First-principles data

compound & symmetry & case & theory & remark & ionization potential [eV] \\
\hline
As2Ru3Ti2(10-11) surface & R3m & terminated by half a plane of As over Ti, from the bulk band edges & DFT-HSE06 & - & 3.75 \\
BaSe2 & C2/c & (111) surface, ending in Se over Ba, Se and Se, from the bulk band edges & r2SCAN+rVV10 & - & 4.72 \\
CsDyMo2O8(100) surface & P2/c & terminated by half a plane of Cs over O, from the bulk band edges & DFT-HSE06 & 4f levels left out & 5.97 \\
AuPS4 & P-1 & (101) surface, ending in S over 2 S, from the bulk band edges & r2SCAN+rVV10 & - & 5.96 \\
Fe2O5Ti(100) surface & C2/c & terminated by O over Fe, O and TiO, from the bulk band edges & r2SCAN+U & - & 6.87 \\
CrCuS2(11-20) surface & R3m & terminated by CrCuS2 over CrCuS2, from the bulk band edges & DFT-r2SCAN & - & 5.38 \\
ZrNBr & R-3m & (0001) surface, ending in Br over Zr, from the bulk band edges & DFT-HSE06 & - & 6.75 \\
C8N8Ni2W(211) surface & I4/mcm & terminated by C over N, C and C, from the bulk band edges & DFT-HSE06 & - & 6.24 \\
CsH2NO3S(100) surface & P2_1/c & terminated by O over Cs, from the bulk band edges & DFT-r2SCAN & - & 6.50 \\
MnO4Sc2(111) surface & Fd-3m & terminated by half a plane of Sc over Mn, from the bulk band edges & r2SCAN+U & - & 3.53 \\
CoC8O4F4·4H2O(011) surface & P-1 & terminated by F over H, from the bulk band edges & DFT-HSE06 & - & 6.99 \\
normal spinel Ga2MgO4(110) surface & - & terminated by half a plane of Ga over O, from the bulk band edges & DFT-HSE06 & - & 7.74 \\
HgNd2O4(311) surface & C2/m & terminated by NdO over O, from the bulk band edges & DFT-HSE06 & 4f levels left out & 5.76 \\
In3Ru(111) surface & P4_2/mnm & terminated by In over 2 In, from the bulk band edges & DFT-HSE06 & - & 4.39 \\
baylissite (K2Mg(CO3)2·4H2O) & - & (10-1) face, terminated by H over H, O2H2, O and KC, from the bulk band edges & DFT-HSE06 & - & 6.50 \\
alphaII-O5PV(001) surface & - & terminated by O over 4 O, from the bulk band edges & DFT-HSE06 & - & 8.72 \\
AsH4NO2(10-2) surface & P2_1/c & terminated by H over N, from the bulk band edges & r2SCAN+rVV10 & - & 4.91 \\
CCl18Rb4Zr6(010) surface & C2/m & terminated by Cl over 2 Cl, from the bulk band edges & DFT-HSE06 & - & 5.05 \\
Na3OS3V(110) surface & Cmc2_1 & terminated by NaS over Na, from the bulk band edges & DFT-HSE06 & - & 6.01 \\
BaOSZn(010) surface & Cmcm & terminated by S over Ba, from the bulk band edges & DFT-r2SCAN & - & 5.72 \\
Bi2O6W(001) surface & C2/m & terminated by Bi over O, from the bulk band edges & DFT-r2SCAN & - & 5.59 \\
O6SbSr2Tm(001) surface & P2_1/c & terminated by O over 2 Sr, from the bulk band edges & DFT-r2SCAN & 4f levels left out & 4.62 \\
rocksalt CsH(111) surface & - & terminated by half a plane of H over Cs, from the bulk band edges & r2SCAN+rVV10 & - & 4.29 \\
CaMg3SiN4 & I41/a & (110) surface, ending in Ca over Ca and N, from the bulk band edges & DFT-r2SCAN & - & 3.56 \\
BGaH3NaO10P2(10-1) surface & C2/c & terminated by half a plane of O over P, HO, O, half a plane of O and O, from the bulk band edges & DFT-r2SCAN & - & 10.36 \\
chalcopyrite-type LiN2P(001) surface & - & terminated by half a plane of N over LiP, from the bulk band edges & DFT-r2SCAN & - & 6.63 \\
BeCdS2(110) surface & I-42d & terminated by S over CdBe, from the bulk band edges & DFT-HSE06 & - & 6.75 \\
Sr2P4O12·6H2O(100) surface & P-1 & terminated by Sr over O, from the bulk band edges & DFT-HSE06 & - & 7.96 \\
leiteite As2O4Zn(001) surface & - & terminated by O over As2O, from the bulk band edges & DFT-HSE06 & - & 6.65 \\
AsCs3Se4(011) surface & Pnma & terminated by half a plane of Se over Se, from the bulk band edges & DFT-HSE06 & - & 5.50 \\
AgAsO4Sr(010) surface & Cmcm & terminated by half a plane of O over Ag, from the bulk band edges & DFT-r2SCAN & - & 6.69 \\
Cu2Se2SiTe2Zn(010) surface & Fmm2 & terminated by half a plane of Cu2Te2 over ZnSiSe2, from the bulk band edges & DFT-HSE06 & - & 5.39 \\